First-principles data

Task: estimate the r2SCAN meta-GGA result for lithium aluminum disulfide (I-42d).
Answer: hole self-trapping energy 0.31 eV and depth of the self-trapped hole's level 1.23 eV

Task: estimate the r2SCAN meta-GGA result for LiSrCu (C2/m).
Answer: formation energy -0.01 eV per atom

Q: What does r2SCAN meta-GGA give for the (111) surface of V3Be2Si (Cmcm)?
A: The work function is 3.88 eV.

Task: estimate the G0W0@HSE06 with spin-orbit coupling result for lithium tetrabromopalladate(II) (Cmce) (start: HSE06).
Answer: theoretical band gap 2.77 eV

Q: What does r2SCAN meta-GGA give for ordered Mg0.9375Zn0.0625S (P-42m)?
A: The volume is 22.5 Å³ per atom.

Q: What does r2SCAN+rVV10 give for monoclinic Cu2SiS3(1 1 0) surface (Cc)?
A: The surface energy is 0.59 J/m².

Q: What does r2SCAN meta-GGA give for AlB2-type yttrium diboride?
A: The magnetic moment is 0.00 μB per atom.

Q: What does r2SCAN meta-GGA give for Zr3ScN5 (Cm)?
A: The magnetic moment is 0.00 μB per atom.

Q: What does r2SCAN+rVV10 give for Pd15MnSe32 (P1)?
A: The bulk modulus is 43 GPa.

Q: What does revTPSS give for interstitial B in Ca2IrPd7Al2 (Pmmm) (remark: in a cell of 24 atoms)?
A: The binding energy of one added B atom is 3.06 eV and the volume that one added B atom takes up is 7.1 Å³.

Task: estimate the HSEsol result for barium aluminum tantalate (Fm-3m).
Answer: theoretical band gap 5.22 eV

Q: What does r2SCAN+U give for UCu16Gd7O32 (P2)?
A: The volume is 11.2 Å³ per atom.

Q: What does r2SCAN meta-GGA give for the (01-12) surface of Cs4PbMg3I12 (R-3m)?
A: The surface energy is 0.09 J/m².

Task: estimate the r2SCAN meta-GGA result for V2Ti2C3 (C2/m).
Answer: shear modulus 157 GPa and Young's modulus 378 GPa

Task: estimate the r2SCAN+rVV10 result for Ba3O14 (C2/m).
Answer: volume 15.0 Å³ per atom

Task: estimate the r2SCAN+rVV10 result for Pd2Rb2S3 (Fmmm).
Answer: volume 25.3 Å³ per atom

Task: estimate the r2SCAN meta-GGA result for Mg35ThB72 (P6/mmm).
Answer: formation energy -0.18 eV per atom

Q: What does r2SCAN meta-GGA give for Rh2V (Immm)?
A: The density is 10.49 g/cm³, the energy above competing phases is 116 meV/atom, the cohesive energy is 5.48 eV/atom and the states at Fermi level is 1.11 per eV per atom.

Q: What does r2SCAN meta-GGA give for Be4CuPt(2 1 0) surface (F-43m)?
A: The surface energy is 2.38 J/m².

Q: What does r2SCAN meta-GGA give for lanthanum hafnium oxide pyrochlore?
A: The hole self-trapping energy is 0.57 eV and the depth of the self-trapped hole's level is 1.75 eV.

Q: What does r2SCAN meta-GGA give for Ga4BeMg4(0 0 1) surface (C2/m)?
A: The work function is 4.17 eV.

Task: estimate the r2SCAN+U+rVV10 result for TaCu6O8Cl (Fm-3m).
Answer: formation energy -1.31 eV per atom

Task: estimate the r2SCAN+rVV10 result for SiBAsO6 (P1).
Answer: density-of-states mass of the electrons 0.67 mₑ, density-of-states mass of the holes 10.06 mₑ, electrons' least distance to the next band, among the states near their edge 3.42 eV, electron mass in the lightest direction 0.58 mₑ, electron mass in the heaviest direction 0.88 mₑ and distance from the electrons' edge to the other spin's 0.00 eV

Task: estimate the r2SCAN meta-GGA result for Ga7AgGd8O24 (P-1).
Answer: shear modulus 77 GPa and Young's modulus 203 GPa